Calculated properties

DD-RSH-CAM predicts that antimony substituting for sulfur (Sb$_{\mathrm{S}}$) in hexagonal CdS has a nearest-neighbour distance d$_{NN}$ of Sb (neighbour: Cd), charge -1 of 2.69 Å and a Sb dopant offset from the lattice site at q = -1 of 0.02 Å.